Simulation summary

EAM (force field) run on Co3NiAg4Cu8 [No. 156] finished: θD from the mean sound velocity = 266.9 K
PET-OMAD-S (machine-learned potential) run on Nb2Cd3SbP3 [No. 160] finished: θD from the mean sound velocity = 231.9 K
optB88-vdW run on SnPbGe2Se4 [No. 123] finished: θD from the mean sound velocity = 252.4 K
SevenNet-l3i5 (machine-learned potential) run on LuSiGeNbO8 [No. 119] finished: θD from the mean sound velocity = 559.5 K
PET-OMat-S (machine-learned potential) run on Hf2TaW2C5 [No. 12] finished: θD from the mean sound velocity = 515.6 K
PBE run on SnGe2SeTe2 [No. 156] finished: θD from the mean sound velocity = 210.0 K
SevenNet-l3i5 (machine-learned potential) run on GeSn2N4 [I-42d] finished: θD from the mean sound velocity = 437.0 K
r2SCAN run on SnSeS [No. 74] finished: θD from the mean sound velocity = 258.2 K
SevenNet-0 (machine-learned potential) run on Mg3SnGe2Si2N8 [No. 1] finished: θD from the mean sound velocity = 560.8 K
PBEsol run on In3GaSb3P [No. 160] (remark: doubtful) finished: θD from the mean sound velocity = 221.8 K
r2SCAN run on Li2TaNbO6 [R3] finished: θD from the mean sound velocity = 545.6 K
MACE-MPA-0 (machine-learned potential) run on TiFeCo2 [No. 225] finished: θD from the mean sound velocity = 379.5 K